Simulation summary

crystal & space group & case & theory & remark & result \\
\hline
Heusler FeCo2Ge & Fm-3m, #225 & Ir-on-Co substitution, substituted fraction x = 1/16 & PBEsol+DMFT & - & largest lasting moment of a d shell in the paramagnet 2.588 μB; largest instantaneous moment of a d shell 2.773 μB \\
SrCa4Au2 & - & (001) slab, film thickness ~8 Å, plane indexed on the ordered lattice, Mg replacing the outermost Ca atoms & r²SCAN & - & work function 2.8 eV \\
FeCo4Ni4 & I4/mmm & - & r²SCAN & - & density of states within about 0.2 eV of the Fermi level 0.966 states/eV per atom; spin polarisation near the Fermi level -72.02 %; largest spin moment on one atom 2.997 μB \\
NiRh3Al8 & Pm-3m, #221 & - & HSE & doubtful: it includes the strain energy of another functional's geometry & energy of mixing from RhAl2 and NiAl2 in the Fm-3m structure 3.681 meV/atom \\
Co4Zn & I4/m, #87 & - & GGA-PBEsol & - & density of states within about 0.2 eV of the Fermi level 1.131 states/eV per atom; spin polarisation near the Fermi level -66.11 %; largest spin moment on one atom 1.539 μB \\
TiSnSe4 & C2/m, #12 & two-dimensional crystal, 4-layer & vdW-DF-C09 & - & work function 6.0 eV \\
(110)-oriented TiRh8 surface & I4/mmm, #139 & 22.8 Å slab & GGA-PBEsol & - & work function 5.0 eV \\
(100)-oriented Zr3TaN2 surface & Cmcm, #63 & 11.4 Å slab & GGA-PBEsol & - & work function 3.4 eV \\
BaZn3Al4 & P4/mmm, #123 & Ga-on-Al substitution, substituted fraction x = 1/16 & r²SCAN & - & lattice constant a 4.372 Å; lattice constant c 8.453 Å; mean distance from the doped site to its 9 nearest neighbours 2.871 Å; change in volume per atom -0.046 % \\
ordered Hf3Te0.5S0.5 & I222, #23 & - & GGA-PBEsol & - & formation energy -0.6 eV/atom \\
(010)-oriented ZrSSe surface & Pnma, #62 & 3.8 Å slab & HSE & - & computed smallest direct gap 2.427 eV \\
Ta3Mn & Pm-3n, #223 & Nb-on-Ta substitution, substituted fraction x = 1/24 & r2SCAN+rVV10 & - & substitution energy 0.0 eV \\
BaTeSeS & Pmm2 & - & LDA & doubtful: it includes the strain energy of another functional's geometry & energy of mixing from BaTeSe2 and BaTeS2 in the P4mm structure 15.65 meV/atom \\
Sr3AlO & Pm-3m, #221 & - & MACE-MPA-0 (machine-learned potential) & - & shear modulus (Hill average) 29.12 GPa; Young's modulus (Hill average) 69.98 GPa; elastic constant C11 65.58 GPa; elastic constant C12 25.84 GPa; elastic constant C44 37.62 GPa; Poisson's ratio (Hill average) 0.202 \\
(001)-oriented YRuO3 surface & Pnma, #62 & 5.1 Å slab & GGA-PBEsol & - & surface energy 1.7 J/m2 \\
(010)-oriented NbCo6Al5 surface & Cmmm, #65 & 18.3 Å slab & vdW-DF2 & - & density of states within about 0.2 eV of the Fermi level 0.590 states/eV per atom; spin polarisation near the Fermi level 19.15 %; largest spin moment on one atom 0.388 μB \\